{"formula": "gaseous GeMeI2", "case": "name: diiodo(methyl)germanium", "xc": "ωB97M-V without VV10//ωB97X-D3(BJ)", "dipole moment μ [D]": 2.16}
{"formula": "isolated neutral Tc–Ag atom pair", "case": "lowest electronic state found, positive when Ag carries the partial positive charge", "xc": "scalar-relativistic r2SCAN", "μ(R = 2.4 Å) [D]": -1.00}
{"formula": "gaseous InMe3(thf)", "case": "thf: tetrahydrofuran", "xc": "PBE0-D3(BJ)", "molecular dipole moment [D]": 3.65, "highest occupied molecular orbital eigenvalue, ε_HOMO [eV]": -6.49, "calculated HOMO/LUMO gap, ΔEH-L [eV]": 6.10, "vibrational zero-point energy [kJ/mol]": 589.5, "standard absolute molar entropy, 298 K [J/(mol K)]": 519, "wavenumber of the strongest IR-active mode in the harmonic approximation [cm-1]": 698}
{"formula": "isolated neutral F–Se atom pair", "case": "lowest electronic state found, positive when Se carries the partial positive charge", "xc": "scalar-relativistic r2SCAN", "μ(R = 0.45 Å) [D]": -1.24, "μ(R = 0.5 Å) [D]": -0.58, "μ(R = 0.6 Å) [D]": -4.03, "μ(R = 0.7 Å) [D]": -3.88, "μ(R = 0.8 Å) [D]": -3.65, "μ(R = 0.9 Å) [D]": -3.35}
{"formula": "gaseous ZnMePh", "xc": "PBE0-D3(BJ)", "molecular dipole moment [D]": 0.15, "highest occupied molecular orbital eigenvalue, ε_HOMO [eV]": -7.14, "calculated HOMO/LUMO gap, ΔEH-L [eV]": 6.49, "vibrational zero-point energy [kJ/mol]": 329.9, "standard absolute molar entropy, 298 K [J/(mol K)]": 375, "wavenumber of the strongest IR-active mode in the harmonic approximation [cm-1]": 681}
{"formula": "gaseous InH3(py)", "case": "name: trihydrido(pyridine)indium", "xc": "ωB97M-V without VV10//ωB97X-D3(BJ)", "dipole moment μ [D]": 6.41}
{"formula": "gaseous C2HF", "case": "name: fluoroacetylene", "xc": "ωB97M-V without VV10//ωB97X-D3(BJ)", "dipole moment μ [D]": 0.65, "mean static electronic polarizability ⟨α⟩ [Å3]": 3.57}
{"formula": "an isolated pair of neutral Ne and Ru atoms", "case": "lowest electronic state found, positive if the Ru end is positive", "xc": "scalar-relativistic r2SCAN", "μ(R = 0.2 Å) [D]": -1.59, "μ(R = 0.25 Å) [D]": 0.18, "μ(R = 0.3 Å) [D]": 0.00, "μ(R = 0.35 Å) [D]": 0.42, "μ(R = 0.4 Å) [D]": 0.76, "μ(R = 0.45 Å) [D]": 0.85}
{"formula": "gaseous Ti(vinyl)Cl3", "xc": "PBE0-D3(BJ)", "molecular dipole moment [D]": 2.09, "highest occupied molecular orbital eigenvalue, ε_HOMO [eV]": -8.62, "calculated HOMO/LUMO gap, ΔEH-L [eV]": 5.34, "vibrational zero-point energy [kJ/mol]": 119.1, "standard absolute molar entropy, 298 K [J/(mol K)]": 402, "wavenumber of the strongest IR-active mode in the harmonic approximation [cm-1]": 510}
{"formula": "an isolated pair of neutral Ga and Pt atoms", "case": "lowest electronic state found, positive if the Pt end is positive", "xc": "scalar-relativistic r2SCAN", "μ(R = 1.4 Å) [D]": -0.84, "μ(R = 1.5 Å) [D]": -0.78, "μ(R = 1.6 Å) [D]": -0.73, "μ(R = 1.8 Å) [D]": -0.68, "μ(R = 2 Å) [D]": -0.70}
{"formula": "gaseous Rh(SiH2Cl)Cl2(PF3)", "xc": "ωB97X-D3(BJ)", "μ [D]": 2.38}
{"formula": "gaseous Al(SiH3)(CH3)2", "xc": "ωB97X-D3(BJ)", "μ [D]": 1.45}
{"formula": "gaseous Ru(C5H4F)2 (C5H4F has SMILES Fc1cc[cH-]c1)", "case": "from the crystal with space group P21/c, 4 formula units per primitive cell, hypothetical packing copied from the Fe analogue", "xc": "rev-vdW-DF2", "μ [D]": 2.53, "lowest harmonic vibrational wavenumber [cm-1]": 25, "d_avg(Ru–C) [Å]": 2.183}
{"formula": "gaseous HfCp2(OH)2", "xc": "PBE0-D3(BJ)", "molecular dipole moment [D]": 1.17, "highest occupied molecular orbital eigenvalue, ε_HOMO [eV]": -6.63, "calculated HOMO/LUMO gap, ΔEH-L [eV]": 6.38, "vibrational zero-point energy [kJ/mol]": 512.7, "standard absolute molar entropy, 298 K [J/(mol K)]": 475, "wavenumber of the strongest IR-active mode in the harmonic approximation [cm-1]": 818}
{"formula": "gaseous Ru(C5H4Cl)(C5H5) (C5H4Cl has SMILES Clc1cc[cH-]c1)", "case": "from the crystal with space group P21/c, 8 formula units per primitive cell, hypothetical packing copied from the Fe analogue, an ordered model of a disordered crystal", "xc": "rev-vdW-DF2", "μ [D]": 1.76, "d_avg(Ru–C) [Å]": 2.182}
{"formula": "gaseous SiEt4", "xc": "PBE0-D3(BJ)", "molecular dipole moment [D]": 0.00, "highest occupied molecular orbital eigenvalue, ε_HOMO [eV]": -7.64, "calculated HOMO/LUMO gap, ΔEH-L [eV]": 7.41, "vibrational zero-point energy [kJ/mol]": 690.2, "standard absolute molar entropy, 298 K [J/(mol K)]": 475, "wavenumber of the strongest IR-active mode in the harmonic approximation [cm-1]": 3108}